First-principles data

We ran GGA-PBEsol on Cu₂GePd₆ in C2/m, no. 12 (remark: without LO-TO splitting) and found that its top optical phonon is 241 cm-1. When CuHfNS in R3̄m, no. 166 is calculated with GGA-PBEsol (remark: without LO-TO splitting), the top optical phonon is 589 cm-1.